* zircon-type NbBO4, temperature: 300: HSE06 lattice thermal conductivity in its best direction at 300 K by the Boltzmann equation in HSE06 49.65 W/(m K), mean lattice thermal conductivity with one isotope of each element at 300 K by the Boltzmann equation in HSE06 40.73 W/(m K), share of the heat-carrying phonons' scattering that is by four-phonon collisions at 300 K by the Boltzmann equation in HSE06 2.4 %, free path beyond which half of the heat is carried at 300 K by the Boltzmann equation in HSE06 109.8 nm, lattice thermal conductivity along a at 300 K by the Boltzmann equation in HSE06 35.98 W/(m K), lattice thermal conductivity along b at 300 K by the Boltzmann equation in HSE06 35.98 W/(m K)
* SnIn2ZnP4 [Pmn2_1]: r2SCAN+rVV10 formation energy -0.3 eV/atom